Computed values

According to SG4, a neutral Hf interstitial in Hf4SiN2 in Cmcm (42-atom cell) has a density of states within about 0.4 eV of the Fermi level of 0.376 states/eV per atom.
According to PBEsol, Rh-site Ag in BaRh2Zn in R-3m (12.5% Ag) has a density of states within about 0.4 eV of the Fermi level of 0.598 states/eV per atom.
According to HSE12, a neutral C interstitial in Nb4Rh in R-3m (35-atom cell) has a density of states within about 0.4 eV of the Fermi level of 0.559 states/eV per atom.
According to LDA, Cu2Ti3CrS8 in R-3m (remark: not the ground state) has a density of states within about 0.4 eV of the Fermi level of 0.443 states/eV per atom and a largest spin moment on one atom of 2.783 μB.
At the HSE06 level, Au4SnSiSb2 in Imma shows a density of states within about 0.4 eV of the Fermi level of 0.366 states/eV per atom.
At the HSE06 level, Y2Ir3Rh in R-3m shows a density of states within about 0.4 eV of the Fermi level of 0.510 states/eV per atom.
According to WC, Ag8CuSn2 in C2/m has a density of states within about 0.4 eV of the Fermi level of 0.281 states/eV per atom.
At the HISS level, a neutral vacancy on the C sublattice in Ta3NbC2N2 in P-6m2 (32-atom cell) shows a density of states within about 0.4 eV of the Fermi level of 0.358 states/eV per atom.
According to HISS, Mg4Al7Ge in C2 (middle pair) has a density of states within about 0.4 eV of the Fermi level of 0.365 states/eV per atom.
At the r²SCAN level, N-site C (next to 2 Nb and 4 Ta) in TaNb2N3 in P2_1/m (1 in 12) shows a density of states within about 0.4 eV of the Fermi level of 0.242 states/eV per atom.
At the OFR2 level, a neutral vacancy on the Au sublattice in Sr2Pt3AuSi4 in P-4m2 (40-atom cell) shows a density of states within about 0.4 eV of the Fermi level of 0.444 states/eV per atom.
According to PBEsol, BaSrZn2 in R3m has a density of states within about 0.4 eV of the Fermi level of 0.955 states/eV per atom.
At the r2SCAN+rVV10 level, a neutral Zn antisite on the Sc site in Sc3Co2Zn3 in P-62m (24-atom cell) shows a density of states within about 0.4 eV of the Fermi level of 0.732 states/eV per atom.
At the r2SCAN+SOC level, Ti substituting for Ta (site 3 of 3) in Ta3NbC4 in R-3m (16.7% Ti) shows a density of states within about 0.4 eV of the Fermi level of 0.306 states/eV per atom.
According to rev-vdW-DF2, Te-site Ge in PtTe in R-3m (1 in 14) has a density of states within about 0.4 eV of the Fermi level of 0.448 states/eV per atom.
At the HSE06 level, N-site O (next to 3 Nb and 3 Ta) in Ta2Nb3CN4 in P-6m2 (1 in 16) shows a density of states within about 0.4 eV of the Fermi level of 0.197 states/eV per atom.
At the HSE06 level, a neutral vacancy on the Nb sublattice in Hf2NbAl in P4/mmm (32-atom cell) shows a density of states within about 0.4 eV of the Fermi level of 0.773 states/eV per atom.
At the HSE06 level, Cl-site S in Rb2NbCl6 in Fm-3m (1 in 24) (remark: doubtful: the cells may be in different spin or electronic states, so their differences needn't come from the stated change) shows a density of states within about 0.4 eV of the Fermi level of 0.426 states/eV per atom.
According to rev-vdW-DF2, CaPd2Sn in P6_3/mmc has a density of states within about 0.4 eV of the Fermi level of 0.507 states/eV per atom.
According to PBEsol, C-site O (next to 3 Nb and 3 V) in TaNb4VC3 in P3m1 (1 in 12) has a density of states within about 0.4 eV of the Fermi level of 0.480 states/eV per atom.
At the r2SCAN+SOC level, Si-site Pb in LaRh6Si3Sb in P-6m2 (1 in 9) shows a density of states within about 0.4 eV of the Fermi level of 0.409 states/eV per atom.
At the rev-vdW-DF2 level, Hg-site Au in Ba2Hg in I4/mmm (1 in 9) shows a density of states within about 0.4 eV of the Fermi level of 0.932 states/eV per atom.
According to PBEsol, a neutral vacancy on the O sublattice in Lu5Si3O in Fmmm (36-atom cell) has a density of states within about 0.4 eV of the Fermi level of 0.677 states/eV per atom.
According to HSE12, Ca2Pt3PdAl4 in P-4m2 has a density of states within about 0.4 eV of the Fermi level of 0.363 states/eV per atom.